According to PBEsol, Ge3SnO6 (R-3) has a formation energy of -1.29 eV atom⁻¹. At the MS1 level, V7Pt (I4/mmm) shows a formation energy of -0.31 eV atom⁻¹. At the r²SCAN-L level, Ir2ZnAl (P4/mmm) shows a formation energy of -0.64 eV atom⁻¹. At the PET-OMAD-S (machine-learned potential) level, Ba2Rh4Ge2AsP (Amm2) shows a formation energy of -0.86 eV atom⁻¹. According to PBEsol, CaSn4Se3S2 (Cm) has a formation energy of -0.77 eV atom⁻¹. At the TM level, WCu2Al (P4/mmm) shows a formation energy of 0.06 eV atom⁻¹. According to PBEsol, ZrMnAu4 (C2/m) has a formation energy of -0.34 eV atom⁻¹. According to SevenNet-l3i5 (machine-learned potential), WAlSeS3 (Amm2) has a formation energy of -0.45 eV atom⁻¹. According to PET-MAD-S 1.6 (machine-learned potential), NaCaScF6 (P3) has a formation energy of -3.99 eV atom⁻¹. At the MACE-MPA-0 (machine-learned potential) level, NbRuCu (P63/mmc) shows a formation energy of 0.03 eV atom⁻¹. According to rSCAN, AlAsSiSe (P3m1) (remark: doubtful: it includes the strain energy of another functional's geometry) has a formation energy of -0.49 eV atom⁻¹. At the BEEF-vdW level, AgCaAsS4 (I-4) shows a formation energy of -0.63 eV atom⁻¹. According to HSE06, SrMgPO4F (C2/c) has a formation energy of -3.09 eV atom⁻¹. At the r²SCAN level, Sc2SbTe (P4/mmm) shows a formation energy of -1.24 eV atom⁻¹. According to r²SCAN, SrYSi (I4/mmm) has a formation energy of -0.53 eV atom⁻¹. According to r²SCAN+rVV10+SOC, PtTeBr2 (P2_1/m) has a formation energy of -0.53 eV atom⁻¹. At the vdW-DF level, In3GaP2As2 (P3m1) shows a formation energy of -0.26 eV atom⁻¹. According to HSE06, ZrSnSeTe3 (P3m1) (remark: doubtful: it includes the strain energy of another functional's geometry) has a formation energy of -0.51 eV atom⁻¹. According to r²SCAN, Zn2ScNO2 (Cmc2_1) has a formation energy of -1.80 eV atom⁻¹. According to r²SCAN, Cd2SnSiAs4 (I-42m) has a formation energy of -0.16 eV atom⁻¹. According to LDA, Cd2HgZnTe4 (R3m) has a formation energy of -0.22 eV atom⁻¹. According to PET-OMat-S+D3(BJ) (machine-learned potential), SrCd2H6 (P-31m) has a formation energy of 0.01 eV atom⁻¹. At the r²SCAN+SOC level, SrAlZn2Ga (Imm2) shows a formation energy of -0.38 eV atom⁻¹. At the HSE06 level, InGaBAlAs4 (Pm) shows a formation energy of -0.19 eV atom⁻¹. According to LDA, Sc4Sb3Se (Pmm2) has a formation energy of -1.17 eV atom⁻¹. At the HSE06 level, Sr3ZnAl3Si2 (P-62m) (remark: doubtful: it includes the strain energy of another functional's geometry) shows a formation energy of -0.28 eV atom⁻¹. At the r²SCAN level, Ti2Ni2Pd (C2/m) (remark: doubtful: it relaxed to a cell whose proportions differ from the given one's by over 8%) shows a formation energy of -0.41 eV atom⁻¹. At the PBEsol level, AgLaO2 (P63/mmc) shows a formation energy of -2.01 eV atom⁻¹. According to HSE06, Ba2YS3 (P-3m1) (remark: doubtful: it includes the strain energy of another functional's geometry) has a formation energy of -2.23 eV atom⁻¹. According to r²SCAN, Lu2InS (R-3m) has a formation energy of -1.31 eV atom⁻¹. At the MS1 level, CaIr2SiGe (I4mm) shows a formation energy of -0.75 eV atom⁻¹. At the LDA level, SnGeSe2 (Cm) (remark: doubtful: it includes the strain energy of another functional's geometry) shows a formation energy of -0.33 eV atom⁻¹.